DFT results

CsSbSn(11-20) surface [#186], 9.0-Å-thick slab; HSE12s; electron affinity: 2.7 eV
CdMgSe3Zn [#156], As-on-Se substitution (next to 1 Cd and 3 Mg), on 1 of 12 sublattice sites; r²SCAN (remark: doubtful: the moment doesn't fit the electron count, so bands are partly filled on this k-mesh); net spin moment of the cell: 0.778 μB; largest spin moment on one atom: 0.317 μB
Hf10In3Sb3 [#189], Ga-on-In substitution, on 1 of 6 sublattice sites; r²SCAN; lattice constant a: 8.371 Å; lattice constant c: 5.689 Å; mean distance from the doped site to its 11 nearest neighbours: 2.983 Å; change in volume per atom: -0.938 %
Ge4SiSn [#6], Pb-on-Sn substitution (next to 3 Ge and 1 Si), on 1 of 4 sublattice sites; HLE17; density of states within about 0.4 eV of the Fermi level: 0.051 states/eV per atom
Ag5BrF4 [#87]; GGA-PBEsol; density of states within about 0.2 eV of the Fermi level: 0.201 states/eV per atom; elastic constant C11: 91.50 GPa; elastic constant C12: 82.76 GPa; elastic constant C13: 38.23 GPa; elastic constant C33: 83.79 GPa; elastic constant C44: -12.61 GPa
Zr3Rh2PdIn3 [P-62m]; MS-PBEl; energy of formation: -0.7 eV per atom
HfMnO4(010) surface [#13], 15.4-Å-thick slab; HSE (remark: not the ground state); net moment: 0.5 μB per atom
BiMgRb(100) surface [#129], 4.9-Å-thick slab; LDA; theoretical smallest direct gap: 0.809 eV
A15 GeV3; LDA; density of states within about 0.4 eV of the Fermi level: 1.308 states/eV per atom
AlCoGe [#129], Sn-on-Ge substitution, on 1 of 8 sublattice sites; HSE; substitution energy: 0.6 eV
N3Sc2Y [#63], Si-on-N substitution (next to 2 Sc and 3 Y), on 1 of 18 sublattice sites; r²SCAN+D3(BJ); substitution energy: 6.6 eV
ordered AlP0.4As0.6 [#5], Se-on-As substitution (site 1 of 2), with 8.33% selenium; TASK; theoretical widest gap near the Fermi level: 2.308 eV; theoretical gap between filled and empty levels: 0.000 eV